First-principles data

## monoclinic hafnium dioxide (P21/c, No. 14), iron incorporated on the hafnium sublattice, most stable geometry for each charge state
DFT (r2SCAN) results
remark: not checked against measurements
transition level above valence band (-1/-2): 3.12 eV
pressure coefficient of the transition level's height above the valence band (-1/-2): 31 meV/GPa
pressure coefficient of the transition level's depth below the conduction band (-1/-2): -25 meV/GPa

## an adatom of O on free-standing monolayer 1T-HfS2
dielectric-dependent range-separated hybrid r²SCAN results
remark: the same atoms are lower as another defect; no stable state was found at the charge between them; such values missed their lab check
transition level above valence band (0/-2): 2.70 eV
transition level below conduction band (0/-2): 0.36 eV
transition level relative to the vacuum level (0/-2): -4.80 eV

## beta-trisilicon tetranitride, vanadium incorporated on the silicon sublattice, overall spin moment 0 μB when the defect charge is +1, 1 μB when it is 0
HISS results
remark: this method missed its lab check
transition level above valence band (+1/0): 1.15 eV
transition level below conduction band (+1/0): 5.48 eV

## ordered PbZr0.5Ti0.5O3 (R3m, No. 160), aluminum interstitial
hybrid DFT (HSE06) results
remark: not converged with the cell's size; a lower state may be missing; a charge may not be stable; the host's gap is unsure; this method missed its lab check
transition level above valence band (+2/+1): 3.37 eV
transition level below conduction band (+2/+1): 0.55 eV

## substitutional defect Mo_Zr in an unsupported 1T-ZrSe2 sheet one monolayer thick
r²SCAN+rVV10 with spin–orbit coupling results
remark: such values missed their lab check
transition level above valence band (+2/+1): -0.58 eV
transition level below conduction band (+2/+1): 1.27 eV
transition level relative to the vacuum level (+2/+1): -6.41 eV
transition level above valence band (0/-1): 0.05 eV
transition level below conduction band (0/-1): 0.64 eV
transition level relative to the vacuum level (0/-1): -5.78 eV

## Nb_W in free-standing monolayer 2H-WS2 under 2% biaxial tensile strain
hybrid DFT (HSE06) results
remark: such values missed their lab check
transition level above valence band (+1/0): -0.26 eV
transition level below conduction band (+1/0): 2.13 eV
transition level relative to the vacuum level (+1/0): -6.28 eV
transition level above valence band (0/-1): 0.60 eV
transition level below conduction band (0/-1): 1.27 eV
transition level relative to the vacuum level (0/-1): -5.42 eV

## P on In's site in free-standing monolayer InSe
hybrid DFT (HSE06) results
remark: such values missed their lab check
transition level above valence band (+2/+1): 0.40 eV
transition level below conduction band (+2/+1): 1.87 eV
transition level relative to the vacuum level (+2/+1): -6.03 eV
transition level above valence band (+1/0): 0.58 eV
transition level below conduction band (+1/0): 1.69 eV
transition level relative to the vacuum level (+1/0): -5.85 eV

## carbon (Fd-3m, No. 227), manganese interstitial
hybrid DFT (HSE06) results
remark: a lower state may be missing; less sure for a partly filled d or f shell; a charge may not be stable; the host's gap may be too narrow; this method missed its lab check
transition level above valence band (-1/-2): 5.27 eV
transition level below conduction band (-1/-2): 0.02 eV

## zinc-blende GeSi (F-43m), interstitial P
DD-RSH-CAM results
remark: a lower state may be missing; a charge may not be stable; this method missed its lab check
transition level above valence band (+1/0): 0.48 eV
transition level below conduction band (+1/0): 0.53 eV
transition level above valence band (0/-1): 0.59 eV
transition level below conduction band (0/-1): 0.42 eV

## ordered Sc0.125Al0.875N (Cm, No. 8), tungsten interstitial, ordered alloy
hybrid DFT (HSE06) results
remark: a lower state may be missing; spin-orbit coupling matters here, and is left out; less sure for a partly filled d or f shell; the host's gap may be too narrow; this method missed its lab check
transition level above valence band (+2/+1): 2.96 eV
transition level below conduction band (+2/+1): 2.42 eV
transition level above valence band (+1/0): 4.14 eV
transition level below conduction band (+1/0): 1.23 eV

## interstitial Ni inside the layer in free-standing monolayer 1T-PtSe2
dielectric-dependent range-separated hybrid r²SCAN results
remark: the same atoms are lower as another defect; such values missed their lab check
transition level above valence band (+1/0): 0.40 eV
transition level below conduction band (+1/0): 2.07 eV
transition level relative to the vacuum level (+1/0): -6.04 eV

## diamond cubic elemental silicon, scandium interstitial, overall spin moment 2 μB when the defect charge is +1, 3 μB when it is 0
HISS results
remark: the spin is unsure; this method missed its lab check
transition level above valence band (+1/0): 1.21 eV
transition level below conduction band (+1/0): 0.21 eV
experiment: Si (Fd-3m): defect level below the conduction band 0.21 eV (for Sc, donor, interstitial, DLTS)

## wurtzite aluminium nitride (P63mc, No. 186), lithium incorporated on the aluminum sublattice, most stable geometry for each charge state
DD-r²SCAN results
remark: not checked against measurements
transition level above valence band (-1/-2): 2.35 eV
pressure coefficient of the transition level's height above the valence band (-1/-2): 2 meV/GPa
pressure coefficient of the transition level's depth below the conduction band (-1/-2): 42 meV/GPa

## hexagonal lanthanum(III) oxide (P-3m1, No. 164), interstitial oxygen, most stable geometry for each charge state
DFT (r2SCAN) results
remark: not checked against measurements
transition level above valence band (0/-2): 1.44 eV
pressure coefficient of the transition level's height above the valence band (0/-2): -17 meV/GPa
pressure coefficient of the transition level's depth below the conduction band (0/-2): 19 meV/GPa

## alpha-germanium, rhenium on a lattice site, overall spin moment 1 μB when the defect charge is 0, 0 μB when it is -1
hybrid DFT (HSE06) results
transition level above valence band (0/-1): 0.12 eV
transition level below conduction band (0/-1): 0.68 eV

## ferroelectric LiTaO3 (R3c), interstitial Ni
r²SCAN with HSE06 band edges results
remark: a lower state may be missing; less sure for a partly filled d or f shell; a charge may not be stable; the host's gap is unsure
transition level above valence band (+4/+3): 1.76 eV
transition level below conduction band (+4/+3): 3.67 eV
transition level above valence band (+3/+2): 1.81 eV
transition level below conduction band (+3/+2): 3.62 eV